DFT results

We ran r2SCAN on the (100) surface of Cu7Rh3 [C2/m] (12.9 Å film) and found that its workfunction is 4.33 eV.